Computed values

Formula; System; Theory; Remark; ETS − E(gas-phase reactant) [eV]
reaction Mo(CH2CHCH2)Cp(CO)2* → Mo(cyclo[CCHCHCHCH])(CH2CHCH2)(CO)2* + H* on Mo(110) precovered with 11.4 O per nm²; 1.75 nm² cell; rev-vdW-DF2; "this method missed its lab check on clean surfaces' barriers; the layer has a lower arrangement that the search missed; the layer rearranges into a higher form than its reference, and a lower one may exist"; 0.30
NH3(ads) → NH2(ads) + H(ads) on Me-amd-precovered (2.5 nm⁻²) Ir(111); 1.61 nm² cell, Me-amd: N,N'-dimethylacetamidinate; rev-vdW-DF2; "this method missed its lab check on clean surfaces' barriers; any barrier to entering the layer is left out"; 0.25
reaction Rh(MeCp)(chd)* → Rh(chd)* + (MeCp)* on Rh(111) precovered with 7.6 CO per nm²; 1.57 nm² cell, chd: 1,3-cyclohexadiene; RPBE//rev-vdW-DF2; "any barrier to entering the layer is left out; the saddle is mainly another motion than the bond's breaking"; 1.35
the reaction CH3OH* → CH3O* + H* on Ru(10-15) precovered with 0.6 cymene per nm²; 1.69 nm² cell, cymene: p-cymene; optB88-vdW//rev-vdW-DF2; "the same calculation in rev-vdW-DF2 missed its lab check on clean surfaces' barriers; the search may have missed a lower arrangement of the layer; any barrier to entering the layer is left out"; -0.48